{"formula": "(C4H6O4)(Br2)", "sg": "P-1, #2", "xc": "r²SCAN+D4", "net magnetization [μB/atom]": 0.00}
{"formula": "thallium calcium bromide (Tl4CaBr6)", "sg": "P4/mnc, #128", "xc": "DFT-r2SCAN", "ion-clamped dielectric constant (r²SCAN)": 4.72}